First-principles data

We ran HSE06 on monoclinic Cu2S3SeSiZn [Pc, no. 7] and found that its calculated bandgap is 2.75 eV.
We ran an optimally tuned hybrid with spin-orbit coupling on BiGaO3 [Pcca] and found that its calculated bandgap is 3.34 eV.
When Lu15YV16O64 [I-4m2] is calculated with HSE06, the calculated bandgap is 4.48 eV.
We ran HSE06 on monoclinic InNb3O9 [P21, no. 4] and found that its calculated bandgap is 4.48 eV.